{"formula": "GdIr₃Si₂", "sg": "P6/mmm, #191", "xc": "DFT-r2SCAN", "largest local moment [μB]": 7.04, "volume magnetization μ0M [T]": 0.00, "abs(P(EF)) [%]": 0.0, "min(E_non-FM) − EFM [meV per magnetic atom]": -2}
{"formula": "Mn₂Co₃Sb₂", "sg": "R3m, #160", "xc": "DFT-r2SCAN", "largest local moment [μB]": 3.65, "volume magnetization μ0M [T]": 1.04, "abs(P(EF)) [%]": 72, "min(E_non-FM) − EFM [meV per magnetic atom]": 22, "experiment": "Co1.5MnSb (alloy, L2_1/C1_b): saturation moment per atom = 1.4 μB"}